Calculated properties

PET-OMAD-S (machine-learned potential) gives NaHg2SI (P4/mmm, no. 123) a Hill shear modulus of 7.23 GPa, an E_VRH of 19.85 GPa and a Γ-point frequency of the computational cell's topmost phonon branch of 295.5 1/cm.